DFT results

Q: What does PET-OMat-S (machine-learned potential) give for rhombohedral Ge4S6SeTe in R3m?
A: The shear modulus (Hill average) is 23.29 GPa, the Young's modulus (Hill average) is 60.00 GPa, the elastic constant C11 is 77.59 GPa, the elastic constant C12 is 29.05 GPa, the elastic constant C13 is 28.53 GPa and the elastic constant C33 is 99.83 GPa.